compound  theory  remark  defect segregation energy, E_seg, from the RhAl bulk to the boundary (negative for attraction) [eV]
diffusion of the interstitial C along the Σ3 (111)[1-10] symmetric tilt grain boundary in CsCl-type RhAl  DFT (PBEsol)  not checked against measurements  -2.14